Calculated properties

| Compound | Symmetry | Case | Functional | Remark | Result |
|---|---|---|---|---|---|
| antifluorite Mg₂Pb | - | - | PBE | doubtful | density of electronic states g(E) within roughly 0.4 eV on either side of the Fermi level 0.165 states/eV per atom |
| MgZnSSe(112̄0) surface | P3m1, No. 156 | 4.1 Å thin film | PBE | - | average distance from each atom to its closest neighbor 2.335 Å; vertical distance between the film's topmost and bottommost nuclei 2.415 Å; smallest interatomic separation 2.280 Å |